Computed values

rhombohedral Zr2GeTe in No. 160 | r²SCAN+rVV10 | elastic shear modulus: 61 GPa | Young modulus: 153 GPa
tetragonal HfTaN in No. 129 | PBEsol | elastic shear modulus: 109 GPa | Young modulus: 284 GPa
rhombohedral KPrO2 in No. 166 | r²SCAN | elastic shear modulus: 44 GPa | Young modulus: 110 GPa
triclinic RhSb7Te16F48 in No. 1 | r²SCAN+rVV10 | elastic shear modulus: 9 GPa | Young modulus: 23 GPa